- gas-phase ligand exchange Pt(CH3)3Cp + Zn(C2H5)2 → Pt(C2H5)(CH3)2Cp + Zn(C2H5)(CH3): PBE0-D3(BJ) on a saddle from the learned potential OrbMol-v2 (remark: not checked against measurements; DFT didn't confirm this saddle) ΔE_el(separated reactants → TS) for step 1 of 2 on the singlet potential energy surface 145.5 kJ mol⁻¹
- gas-phase reaction Ru(C2H5)Cp(CO)2 + SiH3NHSiH3 → Ru(N(SiH3)2)Cp(CO)2 + C2H6, second reactant: a molecular model of an imide bridge; surface modeled: silicon nitride: PW6B95-D3(BJ) on a saddle from the learned potential OrbMol-v2 (remark: not checked against measurements; DFT didn't confirm this saddle) ΔE_el(separated reactants → TS) for step 2 of 2 on the singlet potential energy surface 178.6 kJ mol⁻¹
- the gas-phase silylation RuCl4 + SiH2Cl2 → Ru(SiHCl2)Cl3 + HCl: PW6B95-D3(BJ) on a saddle from the learned potential OrbMol-v2 (remark: not checked against measurements; DFT didn't confirm this saddle; a ground state's spin is unsure) transition-state electronic energy relative to the separated reactants, triplet path 18.3 kJ mol⁻¹
- gas-phase formation of SiHCl2OC(CH3)(O) and HCl from SiHCl3 and CH3C(O)OH by protonolysis: PBE0-D3(BJ) on a saddle from the learned potential OrbMol-v2 (remark: not checked against measurements; DFT didn't confirm this saddle) relative electronic energy ΔE of the singlet TS (separated reactants as zero) 34.8 kJ mol⁻¹